Simulation summary

Task: estimate the rSCAN result for a (1 0 0)-oriented surface of As2 Ga5 P3 in #44 (film 7.8 angstroms in thickness) (remark: doubtful: it includes the strain energy of another functional's geometry).
Answer: surface energy per unit area 0.81 J m-2

Task: estimate the HSE06 result for a (0 0 1)-oriented surface of P3 Ru1 in #2 (film 18.1 angstroms in thickness) (remark: doubtful: it includes the strain energy of another functional's geometry).
Answer: surface energy per unit area 2.02 J m-2

Task: estimate the PET-MAD-S 1.6 (machine-learned potential) result for the (100) surface of LaPd5Al2 in I4/mmm (4.2 Å film).
Answer: surface energy per unit area 1.41 J m-2

Q: What does HSE06 give for the (100) surface of NbCu2 in I4/mmm (6.8 Å film) (remark: doubtful: it includes the strain energy of another functional's geometry)?
A: The surface energy per unit area is 2.08 J m-2.

Task: estimate the LDA result for the (110) surface of TaCoNiAl in F-43m (8.3 Å film) (remark: doubtful: it includes the strain energy of another functional's geometry).
Answer: surface energy per unit area 2.34 J m-2

Q: What does HSE06 give for a (0 1 0)-oriented surface of Bi2 Ca1 Nb1 O8 in #65 (film 3.6 angstroms in thickness) (remark: doubtful: it includes the strain energy of another functional's geometry)?
A: The surface energy per unit area is 1.08 J m-2.

Task: estimate the BEEF-vdW result for a (1 0 0)-oriented surface of La1 Rh1 Sn2 in #63 (film 11.3 angstroms in thickness) (remark: doubtful: it includes the strain energy of another functional's geometry).
Answer: surface energy per unit area 1.02 J m-2

Q: What does SG4 give for a (1 0 0)-oriented surface of Ag2 Au6 Zn3 in #12 (film 4.6 angstroms in thickness) (remark: doubtful: it includes the strain energy of another functional's geometry)?
A: The surface energy per unit area is 1.19 J m-2.

Task: estimate the MS0 result for a (1 0 0)-oriented surface of Ir1 O4 Ta1 in #12 (film 5.9 angstroms in thickness) (remark: doubtful: it includes the strain energy of another functional's geometry).
Answer: surface energy per unit area 0.99 J m-2

Task: estimate the BLYP result for a (11-20)-oriented surface of As2 Hg1 K2 Na2 in #166 (film 13.3 angstroms in thickness) (remark: doubtful: it includes the strain energy of another functional's geometry).
Answer: surface energy per unit area 0.27 J m-2

Q: What does r2SCAN give for a (11-20)-oriented surface of Ba1 Co1 F6 in #166 (film 7.3 angstroms in thickness)?
A: The surface energy per unit area is 0.24 J m-2.

Task: estimate the PBEsol result for a (11-20)-oriented surface of B1 Zr2 in #160 (film 9.5 angstroms in thickness) (remark: doubtful: the cells may differ in a second way, such as a distortion that only some of them made, so their differences needn't come from the stated change).
Answer: surface energy per unit area 2.22 J m-2

Task: estimate the HSE06 result for a (1 0 0)-oriented surface of Mn2 Ti1 V6 in #12 (film 13.2 angstroms in thickness) (remark: doubtful: it includes the strain energy of another functional's geometry).
Answer: surface energy per unit area 3.39 J m-2

Task: estimate the r2SCAN result for a (1 0 0)-oriented surface of Ag1 Au2 Ba1 Ga1 in #119 (film 4.4 angstroms in thickness).
Answer: surface energy per unit area 0.73 J m-2

Task: estimate the TM result for a (1 1 0)-oriented surface of Cd1 Pb2 Se1 Te2 in #12 (film 8.3 angstroms in thickness) (remark: doubtful: it includes the strain energy of another functional's geometry).
Answer: surface energy per unit area 0.29 J m-2

Task: estimate the PBEsol result for a (1 0 0)-oriented surface of Sn1 V7 in #139 (film 6.4 angstroms in thickness).
Answer: surface energy per unit area 2.46 J m-2

Q: What does r2SCAN+SOC give for a (1 0 0)-oriented surface of Rh1 V7 in #139 (film 4.2 angstroms in thickness) (remark: doubtful: it includes the strain energy of another functional's geometry)?
A: The surface energy per unit area is 2.83 J m-2.

Task: estimate the PBEsol result for a (1 0 1)-oriented surface of Pd1 Ru4 Si5 in #123 (film 11.4 angstroms in thickness).
Answer: surface energy per unit area 2.50 J m-2

Q: What does LDA give for a (1 0 0)-oriented surface of calcium triphosphide (CaP3) in #12 (film 7.9 angstroms in thickness) (remark: doubtful: it includes the strain energy of another functional's geometry)?
A: The surface energy per unit area is 1.28 J m-2.

Task: estimate the HSE06 result for the (10-10) surface of Sr6PtBi2 in P-62m (7.6 Å film) (remark: doubtful: it includes the strain energy of another functional's geometry).
Answer: surface energy per unit area 0.43 J m-2

Task: estimate the MS0 result for a (1 0 0)-oriented surface of Ag2 Au1 in #71 (film 5.7 angstroms in thickness) (remark: doubtful: it includes the strain energy of another functional's geometry).
Answer: surface energy per unit area 1.07 J m-2

Q: What does LDA give for a (1 1 0)-oriented surface of Ir1 Si1 Ta1 in #62 (film 4.9 angstroms in thickness) (remark: doubtful: it includes the strain energy of another functional's geometry)?
A: The surface energy per unit area is 2.92 J m-2.

Q: What does LDA give for the (11-20) surface of La3GeS2 in P-3m1 (10.6 Å film) (remark: doubtful: it includes the strain energy of another functional's geometry)?
A: The surface energy per unit area is 1.19 J m-2.

Q: What does r2SCAN give for a (1 0 0)-oriented surface of Ba1 Pd2 Sb1 Sn1 in #129 (film 7.0 angstroms in thickness)?
A: The surface energy per unit area is 0.78 J m-2.